Calculated properties

Ag3Au7 (space group C2/m) by DFT-r2SCAN → net magnetic moment 0.00 μB/atom
Ge3As2P (space group C2/m) by rev-vdW-DF2 → net magnetic moment 0.00 μB/atom
benitoite-type BaSi4O9 by DFT-r2SCAN → net magnetic moment 0.00 μB/atom
Fe5Sn2B (space group I4/mcm) by DFT-r2SCAN → net magnetic moment 1.56 μB/atom
V2TcRu (space group Fm-3m) by DFT-r2SCAN → net magnetic moment 0.16 μB/atom
fluorite-type CoSi2 (space group Fm-3m) by r2SCAN+rVV10 → net magnetic moment 0.00 μB/atom
Cu6InGe (space group Pmm2) by r2SCAN+rVV10 → net magnetic moment 0.00 μB/atom
YCuZnAs2 (space group P3m1) by r2SCAN+rVV10 → net magnetic moment 0.00 μB/atom
MgNi2 (space group Fd-3m) by r2SCAN+rVV10 → net magnetic moment 0.19 μB/atom
BaAc5Se8 (space group I-4) by r2SCAN+rVV10 → net magnetic moment 0.00 μB/atom
MnCrO3(SeO3) (space group P21) by r2SCAN+U+rVV10 → net magnetic moment 0.00 μB/atom
rock-salt BaTe (space group Fm-3m) by r2SCAN+rVV10 → net magnetic moment 0.00 μB/atom
Pd6CuSb (space group C2/m) by DFT-r2SCAN → net magnetic moment 0.00 μB/atom
Sc6CoCu5 (space group Immm) by r2SCAN+rVV10 → net magnetic moment 0.00 μB/atom
Ta2Nb5Co6 (space group R-3m) by DFT-r2SCAN → net magnetic moment 0.00 μB/atom
half-Heusler ZrCoSb (space group F-43m) by DFT-r2SCAN → net magnetic moment 0.00 μB/atom
Ca4CuGa3 (space group Pmm2) by r2SCAN+rVV10 → net magnetic moment 0.00 μB/atom
Mg3ZnGa8Sn4N16 (space group I-4m2) by r2SCANh → net magnetic moment 0.00 μB/atom
Eu5Rh2 (space group C2/c) by r2SCAN+rVV10 → net magnetic moment 5.16 μB/atom
MgSb4O8 (space group P1) by DFT-r2SCAN → net magnetic moment 0.00 μB/atom
K2CdO2 (space group Pbcn) by r2SCANh → net magnetic moment 0.00 μB/atom
TlAsO3 (space group R-3) by rev-vdW-DF2 → net magnetic moment 0.00 μB/atom
wurtzite BeO (space group P63mc) by r2SCAN+rVV10 → net magnetic moment 0.00 μB/atom
AgCuSe2 (space group C2/m) by DFT-r2SCAN → net magnetic moment 0.00 μB/atom
SrIr2B2 (space group Fddd) by DFT-r2SCAN → net magnetic moment 0.00 μB/atom
K6PdPb2 (space group R-3m) by DFT-r2SCAN → net magnetic moment 0.00 μB/atom
YPdAg2 (space group I4/mmm) by DFT-r2SCAN → net magnetic moment 0.00 μB/atom
Ti4GeSi7 (space group P-1) by DFT-r2SCAN → net magnetic moment 0.00 μB/atom
Cd8Zn23PtTe32 (space group P-42m) by r2SCAN+rVV10 → net magnetic moment 0.00 μB/atom
Y5SiTe4 (space group I4/m) by r2SCAN+rVV10 → net magnetic moment 0.00 μB/atom
Ag3TaS4 (space group P-43m) by DFT-r2SCAN → net magnetic moment 0.00 μB/atom
Sr6CdSn(BO3)6 (space group R-3) by DFT-r2SCAN → net magnetic moment 0.00 μB/atom